According to r2SCAN, La5Zn2Sn [I4/mcm, no. 140] has a net spin moment (with spin-orbit coupling) of 0.84 μB per formula unit.

At the r2SCAN+rVV10 level, FrTbTe2 [R-3m] shows an electron density of states mass of 1.2 m_e, an effective density of conduction states at 300 K of 3.1e+19 per cm³, a distance to the next conduction band of 1.78 eV, a hole mass of 0.55 m_e, a hole density of states mass of 1.2 m_e and an effective density of valence states at 300 K of 3.2e+19 per cm³.

At the r2SCAN level, AgMnPaS4 [Imma, no. 74] shows a net magnetic moment of 0.00 μB/atom.

At the r2SCAN level, CuMgO2 [Cmmm, no. 65] shows a formation energy of -1.74 eV/atom.

At the r2SCAN level, BaCaGe [Pnma] shows a bulk modulus of 32 GPa.

According to r2SCAN, Ti2Ni2Ga [P42/mnm] has a plasma frequency of 3.08 eV, a rms Fermi velocity of 2.75 ×10⁵ m/s, a resistivity times mean free path of 15.0 ×10⁻¹⁶ Ω m², a lowest plasma frequency of 2.22 eV, a highest plasma frequency of 4.31 eV and a resistivity times mean free path along best axis of 8.02 ×10⁻¹⁶ Ω m².

According to r2SCAN+rVV10, the 119Sn Mössbauer spectrum of InSn2Bi [I4/mmm] has an isomer shift against CaSnO3 or SnO2 (Sn) of 2.50 mm/s, a quadrupole splitting (Sn) of -0.47 mm/s, a field gradient Vzz (Sn) of 5.40 ×10²¹ V/m² and a field gradient's asymmetry (Sn) of 0.54.

At the r2SCAN+U+rVV10 level, RbZnMnCl5 [C2/c, no. 15] shows an electrons per atom (filled shells, Cl 3p) of 5.7 and a band centre from the valence band top (filled shells, Cl 3p) of -2.05 eV.

According to r2SCAN+rVV10, Tl2(OH)Cl [P2_1/m, no. 11] has an electron mass within layers of 0.31 m_e, an electron density of states mass of 0.61 m_e, an effective density of conduction states at 300 K of 1.2e+19 per cm³, a distance to the next conduction band of 0.00 eV, a hole mass of 1.9 m_e and a hole mass within layers of 2.2 m_e.

According to r2SCAN+U+rVV10, Cs2KMoBr6 [Fm-3m] has a highest NQR line (Br) of 81.7 MHz.

At the r2SCAN level, Ni6GaAs [P4/mmm, no. 123] shows an interband ε2 (3 eV) of 9.4 and an interband ε2 (5 eV) of 8.9.

At the r2SCAN+rVV10 level, RbLiPu2Br8 [P2/m, no. 10] shows a formation energy of -1.84 eV/atom.